Computed values

single Ru atom on free-standing graphene with a six-atom vacancy (one ring removed) whose 6 edge atoms are each terminated by one F; RPBE on r2SCAN+rVV10 geometries (remark: the same calculation in r2SCAN+rVV10 missed its lab check; the highest hop lies on one face, not in the crossing); energy at the top of the pass-through barrier, relative to the atom far from the sheet: 0.12 eV; energy at the through-sheet saddle point with respect to an adatom on the defect-free sheet: 1.04 eV
single W atom on freestanding 1T-HfSe₂ monolayer with one Se vacancy in the top Se layer; HSE06+rVV10 on r2SCAN+rVV10 geometries (remark: the same calculation in r2SCAN+rVV10 missed its lab check; may not be converged); energy at the top of the pass-through barrier, relative to the atom far from the sheet: -2.69 eV; energy at the through-sheet saddle point with respect to an adatom on the defect-free sheet: 1.36 eV
one W atom on free-standing monolayer 1T-PtS2 with one S vacancy in the upper face; HSE06+rVV10 on r2SCAN+rVV10 geometries (remark: the same calculation in r2SCAN+rVV10 missed its lab check); energy at the top of the pass-through barrier, relative to the atom far from the sheet: -2.47 eV
one Y atom on free-standing pristine monolayer InSe; rev-vdW-DF2 on r2SCAN+rVV10 geometries (remark: the same calculation in r2SCAN+rVV10 missed its lab check; may not be converged); energy at the top of the pass-through barrier, relative to the atom far from the sheet: -2.37 eV
single Re atom on freestanding 1T-PtSe₂ monolayer with one Se vacancy in the top Se layer; HSE06+rVV10 on r2SCAN+rVV10 geometries (remark: the same calculation in r2SCAN+rVV10 missed its lab check; a second code binds it more weakly); energy at the top of the pass-through barrier, relative to the atom far from the sheet: -3.16 eV
one Mn atom on a free-standing octahedral (1T) HfSe₂ monolayer missing one Se atom from the upper face and a nearest Se atom from the lower face; r2SCAN+rVV10 (remark: this method missed its lab check; the top is a crossing of two electronic states; the empty opening is metastable); energy at the top of the pass-through barrier, relative to the atom far from the sheet: -1.44 eV; energy of the penetration transition state referenced to bulk Mn: 2.02 eV; energy at the through-sheet saddle point with respect to an adatom on the defect-free sheet: 0.64 eV
single palladium adatom on suspended monolayer MoS₂ (1H polytype) without defects; r2SCAN+rVV10 (remark: this method missed its lab check; the top is a crossing of two electronic states); energy at the top of the pass-through barrier, relative to the atom far from the sheet: 2.97 eV; energy of the penetration transition state referenced to bulk Pd: 7.41 eV
one Br atom on free-standing monolayer 1H-WS2 with one S vacancy in the upper face; HSE06-D3(BJ) on r2SCAN+rVV10 geometries (remark: r2SCAN+rVV10 missed the one such barrier measured; bonds of the sheet break open; partly strain, at r2SCAN+rVV10's lattice constant); ΔE from the free atom to the saddle point for through-sheet diffusion: 5.99 eV; energy relative to ½ Br2 (at the transition state for passing through): 7.14 eV
single Al atom on free-standing graphene with a six-atom vacancy (one ring removed) whose 6 edge atoms are each terminated by one F; rev-vdW-DF2 on r2SCAN+rVV10 geometries (remark: the same calculation in r2SCAN+rVV10 missed its lab check); energy at the top of the pass-through barrier, relative to the atom far from the sheet: -0.57 eV; energy at the through-sheet saddle point with respect to an adatom on the defect-free sheet: 0.58 eV
single Pd adatom on freestanding single-layer h-BN with an N-centred tetravacancy (central N and its three neighbours removed); RPBE on r2SCAN+rVV10 geometries (remark: the same calculation in r2SCAN+rVV10 missed its lab check; the top is a crossing of two electronic states); energy at the top of the pass-through barrier, relative to the atom far from the sheet: -3.70 eV; energy at the through-sheet saddle point with respect to an adatom on the defect-free sheet: -3.22 eV
one rhenium atom on an unsupported, defect-free monolayer of GaS; rev-vdW-DF2 on r2SCAN+rVV10 geometries (remark: the same calculation in r2SCAN+rVV10 missed its lab check; may not be converged; a second code binds it more weakly; the highest hop lies on one face, not in the crossing); energy at the top of the pass-through barrier, relative to the atom far from the sheet: -0.18 eV
single Cr atom on freestanding 1T-SnS₂ monolayer with one S vacancy in the top S layer; rev-vdW-DF2 on r2SCAN+rVV10 geometries (remark: the same calculation in r2SCAN+rVV10 missed its lab check); energy at the top of the pass-through barrier, relative to the atom far from the sheet: -2.76 eV; energy at the through-sheet saddle point with respect to an adatom on the defect-free sheet: 0.84 eV
lone Cr atom on free-standing graphene with a triangular tetravacancy (central C and its three neighbours missing) singly H-terminated at its 6 rim sites; rev-vdW-DF2 on r2SCAN+rVV10 geometries (remark: the same calculation in r2SCAN+rVV10 missed its lab check; a lower path may be missing; may not be converged); energy at the top of the pass-through barrier, relative to the atom far from the sheet: -1.24 eV; energy at the through-sheet saddle point with respect to an adatom on the defect-free sheet: -0.83 eV
one Pt atom on free-standing graphene with a six-atom hole (one ring) whose 6 rim atoms each carry one F; r2SCAN+rVV10 (remark: this method missed its lab check); energy at the top of the pass-through barrier, relative to the atom far from the sheet: -0.12 eV; energy of the penetration transition state referenced to bulk Pt: 5.99 eV; energy at the through-sheet saddle point with respect to an adatom on the defect-free sheet: 1.63 eV
one Ti atom on free-standing monolayer GaS with one S vacancy in the upper face; RPBE on r2SCAN+rVV10 geometries (remark: the same calculation in r2SCAN+rVV10 missed its lab check); energy at the top of the pass-through barrier, relative to the atom far from the sheet: -1.78 eV; energy at the through-sheet saddle point with respect to an adatom on the defect-free sheet: -0.82 eV
one Mo atom on free-standing graphene with a four-atom hole (one C and its three neighbours) whose 6 rim atoms each carry one H; rev-vdW-DF2 on r2SCAN+rVV10 geometries (remark: the same calculation in r2SCAN+rVV10 missed its lab check; may not be converged); energy at the top of the pass-through barrier, relative to the atom far from the sheet: -1.69 eV; energy at the through-sheet saddle point with respect to an adatom on the defect-free sheet: -1.34 eV
one Sn adatom on defective free-standing monolayer 1T-PtSe₂ (one Pt vacancy); RPBE on r2SCAN+rVV10 geometries (remark: the same calculation in r2SCAN+rVV10 missed its lab check; may not be converged; the atom pulls one of the sheet's from its place); energy at the top of the pass-through barrier, relative to the atom far from the sheet: -1.65 eV; energy at the through-sheet saddle point with respect to an adatom on the defect-free sheet: -0.58 eV
single Re adatom on freestanding graphene with a divacancy passivated by 4 H atoms, one per edge atom; rev-vdW-DF2 on r2SCAN+rVV10 geometries (remark: the same calculation in r2SCAN+rVV10 missed its lab check; a second code binds it more weakly; the highest hop lies on one face, not in the crossing); energy at the top of the pass-through barrier, relative to the atom far from the sheet: -0.31 eV
one K atom on free-standing monolayer 1H-NbS2 with two S vacancies, one in each face and as close as they can be; r2SCAN+rVV10 on rev-vdW-DF2 geometries (remark: this method missed its lab check; noisy, as this method makes the sheet falsely magnetic); energy at the top of the pass-through barrier, relative to the atom far from the sheet: 0.67 eV; energy at the through-sheet saddle point with respect to an adatom on the defect-free sheet: 4.32 eV
one Mn atom on a free-standing octahedral (1T) PtS₂ monolayer missing one S atom from the upper face and a nearest S atom from the lower face; RPBE on r2SCAN+rVV10 geometries (remark: the same calculation in r2SCAN+rVV10 missed its lab check; the empty opening is metastable); energy at the top of the pass-through barrier, relative to the atom far from the sheet: -2.22 eV; energy at the through-sheet saddle point with respect to an adatom on the defect-free sheet: 0.05 eV
single tantalum adatom on suspended monolayer WSe₂ (1H polytype) without defects; r2SCAN+rVV10 (remark: this method missed its lab check; the highest hop lies on one face, not in the crossing); energy at the top of the pass-through barrier, relative to the atom far from the sheet: -1.58 eV; energy of the penetration transition state referenced to bulk Ta: 6.73 eV
single W atom on freestanding 1T-TiS₂ monolayer with one S vacancy in the top S layer; r2SCAN+rVV10 (remark: this method missed its lab check; a lower path may be missing; the highest hop lies on one face, not in the crossing); energy at the top of the pass-through barrier, relative to the atom far from the sheet: -3.88 eV; energy of the penetration transition state referenced to bulk W: 4.47 eV; energy at the through-sheet saddle point with respect to an adatom on the defect-free sheet: 1.53 eV
one Al atom on free-standing monolayer 1T-PtSe2 with one Pt vacancy; RPBE on r2SCAN+rVV10 geometries (remark: the same calculation in r2SCAN+rVV10 missed its lab check); energy at the top of the pass-through barrier, relative to the atom far from the sheet: -1.81 eV; energy at the through-sheet saddle point with respect to an adatom on the defect-free sheet: -0.37 eV
one Pt atom on a free-standing octahedral (1T) HfSe₂ monolayer missing one Se atom from the upper face and a nearest Se atom from the lower face; RPBE on r2SCAN+rVV10 geometries (remark: the same calculation in r2SCAN+rVV10 missed its lab check; may not be converged; the empty opening is metastable); energy at the top of the pass-through barrier, relative to the atom far from the sheet: -5.38 eV; energy at the through-sheet saddle point with respect to an adatom on the defect-free sheet: -1.69 eV